With DFT-r2SCAN, we obtain for Mn substituting for Ru at the Σ5 (210)[001] symmetric tilt grain boundary in CsCl-type RuAl (one solute atom per 1.19 nm²) (remark: not checked against measurements) an energy of the solute at its most stable segregation site minus that on a substitutional site in bulk RuAl of -0.62 eV.
With DFT-r2SCAN, we obtain for P substitution for Al at the coincidence-lattice interface between RuAl(110) and O-terminated α-quartz SiO₂(0001) (one solute atom per 1.26 nm², matched at 10:6 surface cells, rotated by 0°, SiO2 strained by 1.1% and -1%) (remark: not checked against measurements; an idealized interface, with no sites tried inside the SiO2; the partner has distorted; may not be fully relaxed; the host has moments that may be an artifact; the interface was relaxed in a higher electronic state) an energy of the solute at its most stable segregation site minus that on a substitutional site in bulk RuAl of -0.42 eV.